Simulation summary

Nb$_2$PdS$_4$Te$_2$ [C2/m]; r2SCAN+D3(BJ); ΔH$_f$ -0.86 eV atom⁻¹
CdHg4Se3Te2 [Imm2], +1.6% biaxial strain in the (001) plane, other dimensions held; B3PW91; calculated bandgap 0.42 eV
Mo$_5$Al [Cmmm]; PBEsol; mean atomic volume 15.2 Å³ per atom
AlGa$_2$In$_2$Sb$_5$ [R3m]; HSE06; calculated minimum direct band gap 0.309 eV
CrRh4CuGa2 [P4/mmm]; r²SCAN; length of lattice vector a 4.204 Å; lattice parameter c 6.008 Å; D$_{calc}$ 10.43 g/cc; nearest-neighbor distance averaged over all atoms 2.582 Å; minimum first-shell distance around Cu 2.586 Å; longest Cu bond length in the first coordination shell 2.586 Å
AsOF [Pna2$_1$]; rVV10 (remark: doubtful: it relaxed to a cell whose proportions differ from the given one's by over 8%; without LO-TO splitting); highest optical phonon frequency at Γ 727 cm-1
Ga$_2$SrH$_6$ [R3m], at the lattice parameters of RaGa$_2$H$_6$; RS-DDH+SOC; calculated minimum direct band gap 3.802 eV
Si$_2$CN$_4$ [Aea2], +2.4% [100] uniaxial strain, lateral dimensions fixed; HSE06+BSE; binding energy of the lowest zero-momentum exciton 1.610 eV; energy of the lowest optically active exciton 5.358 eV; refractive index at 589 nm including excitonic effects 1.900
Bi$_2$Sr$_2$O$_7$ [Imma], under biaxial strain of +1% in the (010) plane; HSE06; calculated bandgap 1.78 eV
Cr$_4$N [Cmmm]; PBEsol (remark: doubtful: it relaxed to a cell whose proportions differ from the given one's by over 8%); N(E) within ~0.2 eV of E$_F$ 1.053 states/eV per atom
Pb$_5$C$_2$Ge$_3$ [Cm]; LDA; ΔH$_f$ 0.80 eV atom⁻¹
Na$_2$N$_3$I [P4/mbm]; PBEsol (remark: without LO-TO splitting); highest optical phonon frequency at Γ 2202 cm-1
NbTaTi$_2$C$_4$ [Pmmm]; PET-OMAD-S (machine-learned potential); frequency of the lowest Γ-point optical mode (negative values denote imaginary frequencies) 134.3 cm-1
CoB [Pnma], under biaxial strain of +1.6% in the (001) plane; HISS; calculated bandgap 0.00 eV; vs experiment: unstrained CoB (Pnma): band gap 0 eV (a metal, no gap)
Sn$_2$Cd$_2$AsSb$_3$ [C2]; PBEsol; mean atomic volume 32.6 Å³ per atom
Zn$_2$PtRhTi$_2$ [P$\bar{6}$m2]; HSE06 (remark: without LO-TO splitting); highest optical phonon frequency at Γ 278 cm-1
SrCa3Te2S2 [Cmmm]; r²SCAN; calculated minimum direct band gap 2.265 eV
ZnRu$_3$ [P4/mmm]; SCAN; N(E) within ~0.2 eV of E$_F$ 1.097 states/eV per atom; average band velocity magnitude at E$_F$ 3.910 10⁵ m/s
Pb$_2$SeTe [R$\bar{3}$m], under biaxial strain of -3% in the (0001) plane; CHGNet 0.3.0 (machine-learned potential); mean atomic volume 32.2 Å³ per atom
ZnAu$_2$Pt [Cmm2]; HISS; N(E) within ~0.4 eV of E$_F$ 0.226 states/eV per atom
TlRb$_2$NaF$_6$ [R$\bar{3}$], under biaxial strain of -0.75% in the (0001) plane; HSE06; calculated bandgap 5.69 eV
ZrHfS$_4$ [P2/m], ε_[010] = -3%, uniaxial; SevenNet-0+D3(BJ) (machine-learned potential); mean atomic volume 21.3 Å³ per atom
AlTi$_3$ [Pmmn]; PBEsol; ΔH$_f$ -0.27 eV atom⁻¹; vs experiment: AlTi3 (P63/mmc): formation enthalpy -23.5 kcal/mol (298 K)
Pt$_5$Rh [C2/m], ε_[100] = +3.6%, uniaxial; SevenNet-0 (machine-learned potential); frequency of the lowest Γ-point optical mode (negative values denote imaginary frequencies) 40.98 cm-1